Computed values

DFT (r2SCAN) run on SrPdCu2Ga (space group Imm2) finished: Sr 4d contribution to N(EF) in states per eV per Sr atom = 0.57, Pd 4d contribution to N(EF) in states per eV per Pd atom = 0.29, Cu 3d contribution to N(EF) in states per eV per Cu atom = 0.11, Ga 4s contribution to N(EF) in states per eV per Ga atom = 0.085, Ga 4p contribution to N(EF) in states per eV per Ga atom = 0.77
DFT (r2SCAN) run on Ca4Mg3Ga intermetallic (space group P4/mmm, No. 123) finished: atomic volume = 29.3 Å3/atom